Computed values

| Crystal | Symmetry | Case | Method | Remark | Result |
|---|---|---|---|---|---|
| antipolar orthorhombic (Pbca) ZrO2 with uncompensated vacancies on 3.12% of the O sites | - | clamped to the polar phase's (111) plane at 0% biaxial strain, in its own lowest orientation, Zr32O62 cell | r²SCAN+rVV10 | not checked against measurements | total energy relative to the ferroelectric orthorhombic (Pca2_1) film -15.4 meV per formula unit |
| clean alpha-Al2O3 (0001) | - | ordered monolayer of the carboxylic acid C5H10O2 (R-COOH → RCOO* + H*, R = butyl, H* on a surface anion), molecular coverage 3.41 nm⁻², 2 per periodic cell | BEEF-vdW on rev-vdW-DF2 geometries | this kind of calculation missed its lab check; such changes were mostly too negative | work function shift ΔΦ on coating (vacuum-level step, excluding band bending) -0.64 eV |
| H2O2 + TiF3(NH2) reaction yielding NH3 + TiF3(OOH) in water | - | solutes in molecular (undissociated) form, 1 M in pure water, implicit solvation only | DLPNO-CCSD(T)/CBS//B3LYP-D4 plus ωB97M-V/SMD solvation | checked against only a few measurements | change in Gibbs energy on reaction at 25 °C -53.4 kJ mol⁻¹ |
| CH4 adsorbate on the clean (10-10) surface of ruthenium | - | non-dissociative adsorption, θ = 1.09 nm⁻² | r²SCAN+rVV10 | - | shortest adsorbate–surface C–Ru distance 2.64 Å; largest Δd(C-H) on adsorption 0.018 Å |
| WC (tungsten carbide) | P-6m2 | antimony diffusing by the vacancy mechanism, C sublattice, paired with V_C, rich limits at the elemental references or the onset of spontaneous vacancy formation, other compounds not considered | RPBE on r²SCAN geometries | the same calculation in r2SCAN missed its lab check; diffusion in real samples may be far faster | Q with thermal equilibrium vacancies (W-rich limit) 5.63 eV; Q with thermal equilibrium vacancies (C-rich limit) 6.04 eV |
| the reaction ZrI4* + AlI2* → AlI3* + ZrI3* on Al-terminated D023-ZrAl3(110) | - | - | r²SCAN+rVV10//rev-vdW-DF2 | the same calculation in rev-vdW-DF2 missed its lab check; only an estimate, as no saddle converged; further bonds break past the saddle | activation barrier from reactants adsorbed at infinite separation 0.56 eV |
| oxidation of the Ge–Si bond in GeH(SiH3)2-SiH3 (a cluster model of SiGe) by aqueous H2O2 in the presence of NH3 | - | 3 additional explicit water molecules, 1 M preassociated etchant, stepwise oxidation | PBE0-D3(BJ)/SMD//B3LYP-D4 | this method missed its lab check; the change with temperature is unreliable; ωB97M-V's barriers for Ge and SiGe are far above those from measured etch rates | common logarithm of the transition-state theory (TST) rate per bond per second with 1 molar pre-associated etchant at 80 °C 0.7 |
| amorphous SiO2 with 4.1 OH per nm² | - | band of the antisymmetric Si-O stretch of O bonded to Mo and Si (one mode per cell) at the reacting site after the step O-H* + (O)2MoCl3* → (O)3MoCl2* + HCl (earlier: MoCl5 binds at O-H and loses Cl as HCl, then the grafted group loses Cl as HCl to another O-H), 1.5 nm² cell | r²SCAN+rVV10 | one small patch, and a learned potential made the glass; the product may have lower forms | bond length averaged over the stretching bonds 1.671 Å; longitudinal interatomic force constant (Cartesian IFC) of the bond 18.5 eV/Å²; weight of the assigned motion in the band 79 % |
| Pt/a-HfO2/Pt junction with (111)-oriented electrodes | - | Pt atom (bonded to 1 O at 2.02 Å and 9 Pt at 2.62 to 3.04 Å; bonded to the added O; 2.3 Å into the electrode from the electrode's outer plane) at interstitial O (2.9 Å into the electrode from the electrode's outer plane) in a stack | r²SCAN ΔSCF | atoms' shifts narrowly missed their lab check; one small model of the interface; the stack has a lower, rebuilt form; includes a wider rearrangement of the stack | Pt 4f core-level shift relative to the mean binding energy inside the defect-free electrode 0.48 eV |
| Si–Si bond cleavage by water in the Si cluster model Si(SiH3)(OH)2-SiH3 in the aqueous phase | - | no extra explicit H2O, [etchant] = 1 M, direct route, no adduct | ωB97M-V/SMD//B3LYP-D4 | this method missed its lab check | ΔG‡ at 25 °C (maximum rise in G from the reactants or any prior minimum) 134.9 kJ mol⁻¹; per-bond log10 TST rate (rate in s⁻¹) in water alone at T = 25 °C -10.8 |
| non-crystalline Ga-Zn oxide of metal composition Ga:Zn = 1:1 | - | O atom (bonded to 1 Ga and 2 Zn; to 2 Ga and 1 Zn without the defect; 3.76 Å from the defect) at interstitial H (charge -1; as a hydroxyl; nearest metals Ga at 2.4 Å, Ga at 2.6 Å, Zn at 2.7 Å, Ga at 2.8 Å and Ga at 2.8 Å) | DFT (r2SCAN) | such values missed their lab check; a learned potential made the glass; metals trap two of the electrons | C_Q(¹⁷O) 4.83 MHz; EFG asymmetry parameter η 0.43 |
| GaN (gallium nitride) | - | platinum at an interstitial site, charge +4, atom: N with 3 Ga at 1.95 to 2.00 Å and 1 Pt at 2.08 Å, 2.1 Å from the defect | PBEsol ΔSCF on r²SCAN geometries | such values missed their lab check | N 1s BE shift vs. pristine crystal 1.67 eV |
| the reaction Hf(NH)Br3* → Hf(NH)Br2* + Br* on HfN(100) | - | - | non-spin-polarized r²SCAN+rVV10//rev-vdW-DF2 | the same calculation in rev-vdW-DF2 missed its lab check; these minima needn't be the lowest | E_TS − E_min, with min the local minimum just before the transition state 0.754 eV; reverse barrier from the local minimum just after the transition state 0.071 eV |
| ferroelectric o-phase (Pca21) Hf0.5Zr0.5O2 (001) layer between two grounded N-terminated TiN (111) contacts | - | 8 cation planes thick, ordered alloy, rock-salt TiN strained to fit the film, abrupt single-domain model, polarization counted from cubic fluorite, with 1 O removed for each outermost cation at its top interface, polarized away from the top interface | PBEsol on r²SCAN+rVV10 geometries | not checked against measurements; an electrode reconstructed in the reference capacitor | change in electron barrier height at the top interface relative to the stoichiometric interface -0.39 eV |
| InP (indium phosphide) | - | carbon-on-phosphorus substitution paired with a phosphorus-on-indium antisite defect, charge +1, C3v symmetry, local vibrational mode: the highest of 8 found about its light atoms, mainly a stretch of P-C | DFT (r2SCAN) | further local modes may be missing | harmonic isotopic shift Δν relative to ¹²C on ¹³C labeling of the defect's C atom -20.6 cm-1 |
| ordered Ga0.75Al0.25P | P-43m | rhenium-on-aluminum substitution, ordered alloy | DFT (r2SCAN) | the spin is unsure | number of unpaired electrons per defect of charge +2 2; number of unpaired electrons per defect of charge +1 1; number of unpaired electrons per defect of charge 0 0.0; number of unpaired electrons per defect of charge -1 1; Re site-projected magnetic moment inside the PAW augmentation sphere, defect charge +2 1.30 Bohr magnetons; Re site-projected magnetic moment inside the PAW augmentation sphere, defect charge +1 0.68 Bohr magnetons |
| Rh(MeCp)(chd) adsorbed on Rh(211) precovered with 1.7 (MeCp) per nm² | - | 1.78 nm² cell, chd: 1,3-cyclohexadiene | optB88-vdW//rev-vdW-DF2 | the same calculation in rev-vdW-DF2 missed its lab check on clean surfaces; an adsorbed state may be short-lived; an adsorbate's ring lies on the surface, and has nearly left its metal; the layer has a lower arrangement that the search missed | ΔE_ads relative to the clean surface (positive = weaker adsorption) 0.35 eV |
| AlMo3 | Pm-3n | zinc-on-molybdenum substitution | PBEsol on r²SCAN geometries | not checked against measurements | solution energy of Zn relative to bulk Zn and bulk Mo 1.65 eV |
| an adlayer of atomic Ru on Al/Ru-terminated RuAl(110) | - | 1.01 nm² cell | rev-vdW-DF2 | not checked against measurements; lies above a mixture of thinner and denser layers in rev-vdW-DF2; the program warned about an electronic state | mean energy of formation per adsorbate from Ru(s) at 5.9 per nm² 1.01 eV; mean energy of formation per adsorbate from Ru(s) at 7.9 per nm² 0.87 eV |
| Si0.5Ge0.5(100)-(2×1):H (one H bonded to each dimer atom) | - | band of the C-H stretch of CH2 bonded to C and N (mixed with the symmetric C-H stretch of CH3 bonded to N; the lower in wavenumber of 2 such; 3 modes per cell) at the reacting site after the step Si-H* + Hf(NEtMe)4 → Si-Hf(NEtMe)3* + HNEtMe, simulation cell of 1.2 nm² | DFT (PBEsol) | not checked against measurements; one random arrangement of the alloy; the product may have lower forms; rough, from few k-points | total in-plane IR intensity per cell (both components added) 160 km/mol |
| amorphous In-Zn oxide (In:Zn = 1:2) | - | Zn atom (bonded to 5 O; to 4 O without the defect; 3.86 Å from the defect) at an O vacancy (charge 0; the missing O was bonded to 2 In and 2 Zn; nearest metals Zn at 1.5 Å, Zn at 1.6 Å, In at 2.3 Å, In at 2.6 Å and Zn at 2.9 Å) | DFT (r2SCAN) | such values missed their lab check; a learned potential made the glass | ⁶⁷Zn quadrupole coupling C_Q (eQV_zz/h) -12.3 MHz; EFG asymmetry parameter η 0.62 |
| m-zirconium dioxide | - | interstitial vanadium diffusion, path: the lowest for long-range travel along one line, charge +2 | DFT (r2SCAN) | a rival form or path lies close; the supercell may bias an open shell's anisotropy; a doubtful electronic state; not checked against measurements | migration energy E_m at ΔV/V_0 = -1.5% (hydrostatic) 2.502 eV; migration energy E_m at ΔV/V_0 = +1.5% (hydrostatic) 2.176 eV; activation energy for migration with uniaxial stress along [100] giving -1% strain 2.434 eV; activation energy for migration with uniaxial stress along [100] giving +1% strain 2.237 eV |
| MgO (magnesium oxide) | - | sodium-on-magnesium substitution, charge 0, spin 1/2, about Cs symmetry, nucleus: O with 6 Mg at 2.09 to 2.13 Å, 2.9 Å from the atom with the most spin, mean of 2 alike | hybrid DFT (HSE06) | HSE06, which gave the structure, may spread the hole too far; its structure isn't quite that of the measured centre | N_p↑ − N_p↓ in the atom's PAW sphere 0.038 electrons |
| HfO2 in the orthorhombic Pbcn structure with 6.25% La on the cation sublattice and 1.56% charge-compensating vacancies on the O sublattice | - | film constrained in plane to the (111) net of the polar phase, biaxially strained by +1%, own lowest-energy orientation, alloy modeled by one Hf30La2O63 SQS | HSE06 on r²SCAN+rVV10 geometries | not checked against measurements | highest occupied state relative to that of the polar Pca2_1 film (anion alignment) -0.13 eV; CBM position referenced to the CBM of the polar Pca21 film, using anion alignment -0.15 eV |